Formula; Space group; Functional; Remark; Result; experiment
Ba3O6Y2; I4/mmm, no. 139; r2SCAN meta-GGA; -; "ε_inf 3.86; lattice contribution to the permittivity ε_latt 42.8; refractive index 1.96; refractive index anisotropy (Δn) 0.067; normal-incidence reflectivity from ε∞ 0.106; electronic contribution to the polarizability 23.9 Å³ per formula unit"; -
Ba2MgP2; Cmc21; r²SCAN and r²SCAN+rVV10; -; "ε_inf 7.56; lattice contribution to the permittivity ε_latt 8.00; refractive index 2.75; refractive index anisotropy (Δn) 0.113; normal-incidence reflectivity from ε∞ 0.218; electronic contribution to the polarizability 24.7 Å³ per formula unit"; -
CsCuUSe3; Cmcm; r²SCAN+rVV10 and HSE06; -; "ε_inf 5.88; lattice contribution to the permittivity ε_latt 4.69; refractive index 2.43; refractive index anisotropy (Δn) 0.518; normal-incidence reflectivity from ε∞ 0.173; electronic contribution to the polarizability 25.7 Å³ per formula unit"; -
Ca2CrMnN4; Pmmn, no. 59; r²SCAN+U and HSE06; has imaginary modes; "ε_inf 7.28; refractive index 2.70; refractive index anisotropy (Δn) 0.360; normal-incidence reflectivity from ε∞ 0.211; electronic contribution to the polarizability 17.4 Å³ per formula unit; max. polar LO freq. 908 cm^-1"; -
spinel cobaltosic oxide; -; PBEsol+U; -; "ε_inf 8.13; lattice contribution to the permittivity ε_latt 2.99; refractive index 2.85; refractive index anisotropy (Δn) 0.000; normal-incidence reflectivity from ε∞ 0.231; electronic contribution to the polarizability 10.9 Å³ per formula unit"; -
Mg2O3V; P-3m1, no. 164; HSE06 hybrid DFT; -; "ε_inf 3.73; refractive index 1.93; refractive index anisotropy (Δn) 0.127; normal-incidence reflectivity from ε∞ 0.101; electronic contribution to the polarizability 6.51 Å³ per formula unit"; -
BaWO4; I41/amd; r2SCAN meta-GGA; -; "ε_inf 2.90; lattice contribution to the permittivity ε_latt 3.81; refractive index 1.70; refractive index anisotropy (Δn) 0.100; normal-incidence reflectivity from ε∞ 0.068; electronic contribution to the polarizability 10.7 Å³ per formula unit"; BaWO4 (tetragonal, I41/a): refractive index 1.84 (at 1064 nm)
pyrochlore Dy2O7Tc2; -; HSE06 hybrid DFT; -; "ε_inf 5.26; refractive index 2.29; refractive index anisotropy (Δn) 0.000; normal-incidence reflectivity from ε∞ 0.154; electronic contribution to the polarizability 18.6 Å³ per formula unit"; -
AlFe2V; Fm-3m, no. 225; HSE06 hybrid DFT; -; "ε_inf 24.9; refractive index 4.99; refractive index anisotropy (Δn) 0.000; normal-incidence reflectivity from ε∞ 0.444; electronic contribution to the polarizability 9.60 Å³ per formula unit"; -
BeMgS2; I-42d, no. 122; HSE06 hybrid DFT; -; "ε_inf 4.34; refractive index 2.08; refractive index anisotropy (Δn) 0.003; normal-incidence reflectivity from ε∞ 0.123; electronic contribution to the polarizability 9.12 Å³ per formula unit"; -
TaNiGa; F-43m; HSE06 hybrid DFT; -; "ε_inf 25.1; refractive index 5.01; refractive index anisotropy (Δn) 0.000; normal-incidence reflectivity from ε∞ 0.445; electronic contribution to the polarizability 9.82 Å³ per formula unit"; -
trisodium hexafluorochromate; P21/c, no. 14; r²SCAN+U and HSE06; -; "ε_inf 1.99; lattice contribution to the permittivity ε_latt 4.45; refractive index 1.41; refractive index anisotropy (Δn) 0.004; normal-incidence reflectivity from ε∞ 0.029; electronic contribution to the polarizability 7.19 Å³ per formula unit"; -